Crystal	Symmetry	Case	Theory	Remark	E_ads(S) from BEEF-vdW [eV]
(10-10)-oriented Ag3In surface	P63/mmc	slab: large	BEEF-vdW, on RPBE's structures	relaxed again to a volume 8% larger than its try's	-0.52